Crystal  Symmetry  Case  Functional  Surface energy γ [J m⁻²]
LaRhP(110) surface  I41md  4.3 Å film  r²SCAN+SOC  1.2